DFT results

HSE06 run on Li3AcAs2 in C2/m finished: calculated band gap Eg = 1.1 eV
HSE03 run on RuIrCu3Al5 in Cm finished: calculated band gap Eg = 0.0 eV
PBEsol run on ordered ZnTe0.25S0.25Se0.5 in Pm finished: calculated band gap Eg = 0.7 eV
LDA run on ordered Nb3Se0.5S0.5 in Pm-3 finished: calculated band gap Eg = 0.0 eV